Computed values

binary-encounter-Bethe (BEB) theory on Hartree-Fock orbitals with an ωB97M-V threshold gives gaseous ZnMe(dmp) (name: (3-dimethylaminopropyl)(methyl)zinc) (remark: this method missed its lab check) a peak total electron-impact ionization cross section of 21.0 Å².
LAK on r²SCAN geometries gives a Zn atom (neighbours O at 1.87 and 1.98 Å; H at 1.75 Å; nearest metal Zn at 2.47 Å; 1.65 Å from the defect) at an O vacancy holding one H (charge 0; as H on metal; the missing O was bonded to 1 In and 3 Zn; nearest metals Zn at 1.7 Å, Zn at 2.0 Å, Zn at 2.2 Å, In at 2.7 Å and Zn at 3.2 Å) in amorphous ternary oxide containing indium and zinc in a mole ratio of 1 to 5 (remark: not checked against measurements; a learned potential made the glass; the isotropic part lacks core polarization) an isotropic ⁶⁷Zn hyperfine coupling of 122 MHz, a principal ⁶⁷Zn hyperfine value (smallest in size) of 109 MHz, a principal ⁶⁷Zn hyperfine value (middle in size) of 110 MHz and a principal ⁶⁷Zn hyperfine value (largest in size) of 148 MHz.
r²SCAN gives an In atom (bonded to 6 O; 3.08 Å from the defect) at an O vacancy (charge +2; the missing O was bonded to 1 Ga and 3 Zn; nearest metals Zn at 2.4 Å, Zn at 2.5 Å, Zn at 2.6 Å, Ga at 2.7 Å and In at 3.1 Å) in amorphous multicomponent oxide with In, Ga and Zn cations in a mole ratio of 3:2:1 (remark: not checked against measurements; a learned potential made the glass; without the cell's charged background, about 0.2 eV higher per unit of positive charge; with the core hole its sign may differ) an initial-state In 1s binding-energy shift (relative to its element's mean in the defect-free film) of 0.13 eV and an initial-state In 1s binding-energy shift (relative to the same atom without the defect) of 0.11 eV.
PBEsol on rescaled r²SCAN geometries predicts that an unsupported 1.62-nm-thick nanosheet with (10-10) faces, made of NbSi₂ (P6₂22) (23 atomic layers, symmetric Si termination, as-cut d_12 = 0.66 Å to the subsurface Si layer, T = 300 K, I ∥ [0001]) (remark: not checked against measurements) has a ballistic conductance per width (Fermi level shifted by -0.2 eV) of 4.74 G₀/nm, a ballistic conductance per width (Fermi level shifted by -0.1 eV) of 4.64 G₀/nm, a ballistic conductance per width (Fermi level shifted by +0.1 eV) of 5.19 G₀/nm and a ballistic conductance per width (Fermi level shifted by +0.2 eV) of 4.40 G₀/nm.
r²SCAN+rVV10 gives the reaction Si-C + H2S → Si-SH + H-C of one molecule with one Si-C bond in a-SiC:H with 42 at.% H (modeled as Si₄₀C₄₄H₆₀) (reaction at Si having 1 Si–H and 3 Si–C bonds, cleaving a representative 1.86 Å bond to C that is 4-fold coordinated by Si at 95°, 104° and 109° to the cleaved bond) (remark: not checked against measurements; the glass is a bond-switching model) an energy of the molecule beside the bond before it reacts (relative to the free gas and the empty glass) of 0.47 eV.
RPBE on rescaled r²SCAN geometries predicts that cleavage fracture on (001) planes in Ag₃Sn (Pmmn) (D0a structure, axes b < c < a, cleaved between planes 1.75 Å apart, mixed Ag/Sn termination on both surfaces) (remark: not checked against measurements) has a relaxed work of separation (both faces together, in the 1×1 cell) of 0.894 J/m², a rigid work of separation (both faces together, unrelaxed) of 0.923 J/m² and a peak traction (in rigid separation, estimated at r2SCAN's peak opening) of 6.78 GPa.
PBEsol predicts that molybdenum impurity at the CSL Σ9 (221)[1-10] symmetric tilt boundary in fcc iridium (A = 0.89 nm² per solute) (remark: only its sign in r2SCAN was checked against measurements) has a Rice-Wang change in the work of separation per solute atom (negative if embrittling) (solute at its most stable site on either fracture surface) of -0.20 eV.
transition-state theory with Eckart tunneling on PW6B95-D3(BJ)//ωB97X-D3(BJ) predicts that the gas-phase silylation NbH3Cp2 + SiH4 → NbH2(SiH3)Cp2 + H2 (remark: not checked against measurements; a lower saddle may exist) has a log10 of the rate constant in cm³ molecule⁻¹ s⁻¹ (100 °C, high-pressure limit) of -40.0, a log10 of the rate constant in cm³ molecule⁻¹ s⁻¹ (200 °C, high-pressure limit) of -34.4, a log10 of the rate constant in cm³ molecule⁻¹ s⁻¹ (300 °C, high-pressure limit) of -30.7 and a log10 of the rate constant in cm³ molecule⁻¹ s⁻¹ (400 °C, high-pressure limit) of -28.0.
B3LYP-D4/C-PCM gives the third transition state of the Si-O cleavage reaction in the aqueous etching of SiO₂ by H₃PO₄ (modeled with the Si(OSiH₃)₂(OCH₃)-OSiH₃ cluster) (3 further explicit waters, etchant at 1 mol/L, associative path; at this point: Si-O breaks) a Si-O distance (bond to the leaving group) of 2.160 Å and a magnitude of the imaginary frequency of 65 cm-1.
r²SCAN+rVV10 predicts that Ta on free-standing pristine 1L 1H-WSe₂ under +6% biaxial strain (tensile) (at the relaxed adatom position) has a Bader charge of Ta of 0.84 e, a shortest Ta-Se distance of 2.60 Å and a shortest Ta-W distance of 3.01 Å.
r²SCAN+rVV10 predicts that tin cluster (n = 4) on a bare TiC(100) substrate (most stable three-dimensional or standing geometry) has a shortest Sn-Sn distance within the cluster of 2.85 Å, a shortest distance to a surface C atom of 2.24 Å, a net Bader charge on the cluster of 0.64 e, a net Hirshfeld spin moment on the cluster of 0.0 μB and an adhesion energy against the free cluster frozen in this shape (positive if bound) of 5.72 eV.
r²SCAN predicts that a Sr–C defect pair (Sr_Zr–C_O) in monoclinic ZrO₂ (P2₁/c) (charge state 0, at the O site coordinated by 3 Zr at 2.05–2.16 Å) (remark: such values missed their lab check) has an initial-state O 1s binding-energy shift from the perfect crystal (one atom 3.1 Å from the defect's centre) of 0.24 eV, an initial-state O 1s binding-energy shift from the perfect crystal (one atom 3.2 Å from the defect's centre, the lower in value of 2 sorts there) of -0.43 eV, an initial-state O 1s binding-energy shift from the perfect crystal (one atom 3.2 Å from the defect's centre, the higher in value of 2 sorts there) of -0.34 eV and an initial-state O 1s binding-energy shift from the perfect crystal (mean over 2 atoms 3.8 Å from the defect's centre) of -0.51 eV.
optB86b-vdW on r²SCAN geometries gives Na diffusion via vacancies in Ti₃SiC₂ (P6₃/mmc) (substitutional on the Si site, paired with V_Si) (remark: not checked against measurements) a solute-vacancy binding energy (positive if they attract) of -0.06 eV.
RPBE + harmonic transition-state theory on rescaled rev-vdW-DF2 geometries and vibrations gives inward diffusion of O at the stepped Rh(211) surface (the most weakly bound atom of an adsorbed layer of 5.6 O atoms/nm² (4 per cell), with the others left on the surface, from its most stable site on the surface to that up to 2.15 Å deep) (remark: not checked against measurements) a log10 of the rate constant in s⁻¹ (200 °C) of -12.7, a log10 of the rate constant in s⁻¹ (300 °C) of -8.3 and a log10 of the rate constant in s⁻¹ (400 °C) of -5.2.
LAK with a full core hole on r²SCAN geometries gives an O atom (neighbours Ga at 1.92 Å (which has 6 O), Ga at 1.97 Å (5 O), In at 2.06 Å (5 O); 2.52 Å from the defect) at an O vacancy (charge 0; the missing O was bonded to 2 In and 1 Ga; nearest metals Ga at 1.5 Å, In at 1.9 Å, In at 2.4 Å, In at 3.2 Å and Ga at 3.3 Å) in amorphous ternary oxide containing indium and gallium in a mole ratio of 2 to 1 (smeared by 1 eV, energy axis anchored to the peak position measured for ZnO) (remark: such values missed their lab check; a learned potential made the glass) an onset of the O K-edge absorption (where the cross-section reaches 0.25 Mb) of 531.92 eV, a centroid of the O K-edge absorption (over 528 to 548 eV) of 538.86 eV, a peak energy of the O K-edge absorption (1st of 3 peaks) of 534.4 eV, a peak energy of the O K-edge absorption (2nd of 3 peaks) of 538.2 eV and a peak energy of the O K-edge absorption (3rd of 3 peaks) of 542.2 eV.
r²SCAN+rVV10 predicts that Bi5/MoS₂ monolayer, freestanding, with 1 in 16 top S atoms vacant (putative global minimum, unreacted with the surface) (remark: this method missed its lab check) has a binding energy per atom against free atoms (positive if bound) of 2.33 eV.
HSE06 gives N_O + F near the interface of amorphous HfO₂ on amorphous In₂O₃ (0.6 Å into the a-In₂O₃ from interface 1) (remark: one site in one model; its depth differs with its charge; this method missed its lab check) an isotropic N-14 hyperfine coupling of the atom with the most spin (charge state +1) of 27.4 MHz.
r²SCAN predicts that a Ga atom (bonded to 5 O; to 4 O without the defect; 2.54 Å from the defect) at interstitial H (charge -1; as a hydroxyl; nearest metals Ga at 2.5 Å, In at 2.6 Å, In at 2.7 Å, In at 3.0 Å and In at 3.2 Å) in amorphous multicomponent oxide with In, Ga and Zn cations in a mole ratio of 2:3:1 (remark: not checked against measurements; a learned potential made the glass; it may ionize in a larger cell; metals trap two of the electrons, and in HSE06 such forms are almost never as stable as charge +1; without the cell's charged background, about 0.2 eV higher per unit of positive charge; with the core hole its sign may differ) has an initial-state Ga 1s binding-energy shift (relative to its element's mean in the defect-free film) of -0.13 eV and an initial-state Ga 1s binding-energy shift (relative to the same atom without the defect) of 0.01 eV.
r²SCAN on HSE06 geometries predicts that B on Al's site next to Zr on Al's site in wurtzite AlN (P63mc) (charge 0, spin 1/2, about C1 symmetry, nucleus: Zr with 5 N at 2.08 to 2.77 Å, part of the defect and with the most spin) (remark: hardly checked against measurements for such a metal; the orbital term is left out, and may be large; the isotropic part lacks core polarization; in a test radical the isotropic part was over 25% off the all-electron value) has an axial ⁹¹Zr hyperfine coupling b (A∥ = a + 2b) of -12.7 MHz.
harmonic transition-state theory on rev-vdW-DF2 gives the reaction MoCp2Cl2* → MoCpCl2* + (Cp)* on Mo(110) precovered with 11.4 H per nm² (simulation cell of 1.75 nm² in the surface plane) (remark: this method missed its lab check on clean surfaces' barriers; any barrier to entering the layer is left out; DFT didn't follow the whole path; may be too fast, as any rise to the separated fragments isn't counted) a log10 of the reaction probability per collision from the gas (300 °C, if the layer doesn't block it) of 0.0.
r²SCAN with semicore states predicts that an O atom (bonded to 2 Ga and 1 Zn at 1.80 to 1.95 Å) in amorphous Ga-Zn oxide (Ga:Zn = 1:1) (defect-free, quenched sample 3) (remark: such values missed their lab check; a learned potential made the glass) has a quadrupole coupling C_Q of ¹⁷O of 5.19 MHz.
HSE06 on r²SCAN+rVV10 geometries gives a bilayer of SnSSe (Se-Sn-S from the bottom) on PtSe2 in AbC BaC stacking (sites lettered from the bottom, anions in capitals, strained to a common lattice) (remark: not checked against measurements) a computed band gap of 1.26 eV.
r²SCAN+rVV10 gives B on Mo's site in α-MoO3 (Pnma) a Bader charge of the B atom (defect charge +2) of 2.44 e, a Bader charge of the B atom (defect charge +1) of 2.43 e, a Bader charge of the B atom (defect charge 0) of 2.43 e, a Bader charge of the B atom (defect charge -1) of 2.42 e and a Bader charge of the B atom (defect charge -3) of 2.34 e.
RPBE//r²SCAN+rVV10 predicts that the reaction Br(g) → Br(surface) on bare InP(110) following bromine adsorption, 8.2 × 10¹⁴ cm⁻² Br added (lateral cell area of 1.47 nm²) (remark: r2SCAN+rVV10 missed its lab check on metals; a rebuilt layer, which a real surface needn't reach) has a mean reaction energy (from zero up to this coverage) of -2.15 eV.